Computed values

| crystal | method | remark | Cahill-Pohl minimum thermal conductivity at room temperature [W/m-K] | Cahill minimum lattice thermal conductivity κ_min at high temperature [W/m-K] | v_L [km/s] | transverse acoustic velocity [km/s] |
|---|---|---|---|---|---|---|
| amorphous Hf58La23Ta19 oxide | r2SCAN+rVV10 | a learned potential made the glass | 0.81 | 0.88 | 4.37 | 2.27 |
| melt-quenched amorphous Zr0.61Hf0.39O0.8N0.8 | r2SCAN+rVV10 | a learned potential made the glass | 0.98 | 1.1 | 5.44 | 2.82 |